DFT results

Sr3PBr3 (Pm-3m) | r2SCAN+SOC | electron effective mass m* 0.42 m_0